First-principles data

Within DFT (r2SCAN), Br at a vacancy trap on the Pt sublattice of cubic platinum dialuminide (Fm-3m) (Br at a site neighboring 8 Al) (remark: not checked against measurements; the lowest interstitial has a host atom off its site, which may take a high barrier to reach; in the undisturbed crystal it would dissolve less, bind to vacancies much more strongly and perhaps move faster) is found to have a binding energy of interstitial bromine to the vacancy excluding ZPE (positive for attraction) of 2.44 eV and an E_b of interstitial Br to the vacancy (with ZPE, E_b > 0 for attraction) of 2.44 eV.